LiScAu₂ in No. 225
functional: r²SCAN
volume per atom: 17.4 Å³ per atom

La₄RuCuI₂ in No. 166
functional: r²SCAN
volume per atom: 32.2 Å³ per atom